DFT results

Compound & Symmetry & Case & Theory & Remark & Result \\
\hline
ScCuSe$_2$ & P$\bar{4}$2$_1$m, tetragonal & cell parameters taken from ScCuS$_2$ & DFT-r2SCAN & doubtful & one-third of the trace of the high-frequency dielectric tensor 11.74; long-wavelength index of refraction (isotropic average) 3.427 \\
Cs$_2$Rb$_4$OTe$_2$ & C2/m, monoclinic & - & DFT-PBEsol & - & one-third of the trace of the high-frequency dielectric tensor 4.365; long-wavelength index of refraction (isotropic average) 2.089 \\
ZnSF & C2, monoclinic & - & r2SCAN+D3(BJ) & - & one-third of the trace of the high-frequency dielectric tensor 3.203; long-wavelength index of refraction (isotropic average) 1.790 \\
KICl$_2$ & P6$_3$/mmc, hexagonal & - & r2SCAN+D3(BJ)-ATM & - & one-third of the trace of the high-frequency dielectric tensor 2.644; long-wavelength index of refraction (isotropic average) 1.626; refractive index difference n$_e$ − n$_o$ 0.479 \\
In2SSe2 & Cm & - & DFT-r2SCAN & doubtful & one-third of the trace of the high-frequency dielectric tensor 6.240; long-wavelength index of refraction (isotropic average) 2.498 \\
ScIn$_2$N$_3$ & Imm2, orthorhombic & - & DFT-PBEsol & doubtful & one-third of the trace of the high-frequency dielectric tensor 7.211; mean phonon thermal conductivity κ$_{ph}$ at a temperature of 300 K 45.49 W/(m K); Tr(κ$_L$)/3 at room temperature with zero isotopic mass variance 45.73 W/(m K); long-wavelength index of refraction (isotropic average) 2.685 \\
AlTaO4 & C2/m & - & r2SCAN+D3(BJ) & - & one-third of the trace of the high-frequency dielectric tensor 3.647; long-wavelength index of refraction (isotropic average) 1.910 \\
Sc$_2$AlF$_9$ & P$\bar{3}$m1, trigonal & - & DFT-r2SCAN & - & one-third of the trace of the high-frequency dielectric tensor 2.045; long-wavelength index of refraction (isotropic average) 1.430; refractive index difference n$_e$ − n$_o$ 0.001 \\